At the r²SCAN+rVV10 level, ZrO2 (polar orthorhombic Pca2₁) doped with Sc on 6.25% of the cation sublattice and charge-balanced by vacancies on 1.56% of O sites ((001) film at 0% biaxial strain, one quasi-random Zr30Sc2O63 cell) shows a crystal volume per cation-sublattice site of 33.89 Å3, a ⟨δ_polar⟩ of the anions from fluorite sites of 0.272 Å and an average in-plane normal stress, (σ1 + σ2)/2, tension positive of 0.0 GPa.